Computed values

Crystal	Space group	Case	Method	Electron affinity (EA) [eV]
Na2HgO2	I4/mmm	(110) slab, slab thickness = 9.8 Å	r2SCAN	2.82